gas-phase dissociation ZnEt(OSiMe3)⁺ → Zn(OSiMe3)⁺ (rearranged) + C2H5 by ωB97M-V//ωB97X-D3(BJ) (remark: not checked against measurements) → ΔE of dissociation at 0 K 0.32 eV
gas-phase dissociation GeMe2(iPr)⁺ → GeMe2 + iPr⁺ by ωB97M-V//ωB97X-D3(BJ) (remark: not checked against measurements; a structure keeps a stray imaginary mode) → ΔE of dissociation at 0 K 2.81 eV
gas-phase dissociation TiF4(CO)⁺ (in loosely held pieces) → TiF3(CO) + F⁺ by ωB97M-V//ωB97X-D3(BJ) (remark: not checked against measurements; DFT may falsely share the charge between the ion's pieces) → ΔE of dissociation at 0 K 10.46 eV
gas-phase elimination of an atomic fluorine anion from C2F3Cl⁻ to leave CFClCF, parent molecule: chlorotrifluoroethylene by ωB97M-V//ωB97X-D3(BJ) (remark: not checked against measurements) → ΔE of dissociation at 0 K 2.36 eV
gas-phase dissociation PhEt⁺ → Ph⁺ + C2H5, parent molecule: ethylbenzene by ωB97M-V//ωB97X-D3(BJ) (remark: not checked against measurements) → ΔE of dissociation at 0 K 3.86 eV
gas-phase fragmentation [CuClBr]⁺ (rearranged structure) → Br⁺ + CuCl by ωB97M-V//ωB97X-D3(BJ) (remark: not checked against measurements; the double hybrid and the other functionals disagree) → ΔE of dissociation at 0 K 3.70 eV
CrOBr⁺ + O dissociation pathway of isolated CrO2Br⁺ by ωB97M-V//ωB97X-D3(BJ) (remark: not checked against measurements; unsure, as CCSD(T) disagrees; the double hybrid and the other functionals disagree; a ground state's spin is unsure) → ΔE of dissociation at 0 K 2.75 eV
gas-phase dissociation SiCl2(OEt)⁻ → SiCl2⁻ + OEt by ωB97M-V//ωB97X-D3(BJ) (remark: not checked against measurements; a structure keeps a stray imaginary mode) → ΔE of dissociation at 0 K 4.43 eV
gas-phase dissociation WO2H(OiPr)⁺ → WO2H + OiPr⁺ (rearranged) by ωB97M-V//ωB97X-D3(BJ) (remark: not checked against measurements) → ΔE of dissociation at 0 K 0.21 eV
gas-phase reaction IrH(CO)⁻ → Ir(CO)⁻ + H by ωB97M-V//ωB97X-D3(BJ) (remark: not checked against measurements; unsure, as CCSD(T) disagrees; includes a large, rough spin-orbit shift) → ΔE of dissociation at 0 K 3.84 eV
gas-phase dissociation PMe3⁺ → PMe2⁺ + CH3 by ωB97M-V//ωB97X-D3(BJ) (remark: not checked against measurements) → ΔE of dissociation at 0 K 3.12 eV
gas-phase dissociation AsHPh⁺ → AsH⁺ + Ph by ωB97M-V//ωB97X-D3(BJ) (remark: not checked against measurements) → ΔE of dissociation at 0 K 4.93 eV
gas-phase dissociation Zn(OtBu)2⁻ → Zn(OtBu)⁻ + OtBu by ωB97M-V//ωB97X-D3(BJ) (remark: not checked against measurements) → ΔE of dissociation at 0 K 2.43 eV
Mg(NH2)⁺ + Cl dissociation pathway of isolated MgCl(NH2)⁺ by ωB97M-V//ωB97X-D3(BJ) (remark: not checked against measurements) → ΔE of dissociation at 0 K 2.96 eV
gas-phase dissociation NiCpF⁺ → NiCp + F⁺ by ωB97M-V//ωB97X-D3(BJ) (remark: not checked against measurements; spin-contaminated) → ΔE of dissociation at 0 K 13.80 eV
the gas-phase dissociation Zn(OH)(iPr-amd)⁺ → Zn(iPr-amd) + OH⁺, iPr-amd: N,N'-diisopropylacetamidinato by ωB97M-V//ωB97X-D3(BJ) (remark: not checked against measurements) → ΔE of dissociation at 0 K 9.84 eV
gas-phase dissociation Rh(Me-amd)(CO)2⁺ → Rh(CO)2⁺ + Me-amd, Me-amd: N,N'-dimethylacetamidinato by ωB97M-V//ωB97X-D3(BJ) (remark: not checked against measurements; a ground state's spin is unsure) → ΔE of dissociation at 0 K 4.30 eV
the gas-phase dissociation CoCl3⁺ (rearranged) → CoCl2⁺ + Cl by ωB97M-V//ωB97X-D3(BJ) (remark: not checked against measurements) → ΔE of dissociation at 0 K 1.88 eV
the gas-phase dissociation GeOCl2⁺ → GeCl2 + O⁺ by ωB97M-V//ωB97X-D3(BJ) (remark: not checked against measurements) → ΔE of dissociation at 0 K 6.64 eV
gas-phase dissociation Si(OH)(OEt)2⁺ → Si(OH)(OEt) + OEt⁺ (rearranged) by ωB97M-V//ωB97X-D3(BJ) (remark: not checked against measurements) → ΔE of dissociation at 0 K 2.93 eV
gas-phase elimination of an atomic bromine anion from CClBr2I⁻ to leave CClBrI by ωB97M-V//ωB97X-D3(BJ) (remark: not checked against measurements) → ΔE of dissociation at 0 K 0.74 eV
reaction RuBr⁻(g) → Ru(g) + Br⁻(g) by ωB97M-V//ωB97X-D3(BJ) (remark: not checked against measurements; includes a large, rough spin-orbit shift; an atom's spin-orbit lowering may be too small) → ΔE of dissociation at 0 K 1.43 eV
the gas-phase dissociation Co(CO)4⁻ → Co(CO)3⁻ + CO by ωB97M-V//ωB97X-D3(BJ) (remark: not checked against measurements; the double hybrid and the other functionals disagree) → ΔE of dissociation at 0 K 2.07 eV
gas-phase dissociation nPrOH⁺ → CH2CH2OH⁺ (rearranged) + CH3, parent molecule: 1-propanol by ωB97M-V//ωB97X-D3(BJ) (remark: not checked against measurements) → ΔE of dissociation at 0 K 0.35 eV